rev-vdW-DF2 predicts that adsorbed Bi cluster of size n = 2 on Si(111) whose top Si atoms each carry one H (lowest-energy structure found, unreacted with the surface) (remark: the same calculation in r2SCAN+rVV10 missed its lab check) has a mean adsorption energy per atom relative to free atoms (positive = exothermic) of 1.61 eV. HSE06+D3(BJ)//r²SCAN+rVV10 gives a 6-atom W cluster on a free monolayer of MoS2, with one top S in 16 missing (lowest form found, unreacted with the surface) (remark: the same calculation in r2SCAN+rVV10 missed its lab check) a mean adsorption energy per atom relative to free atoms (positive = exothermic) of 5.52 eV.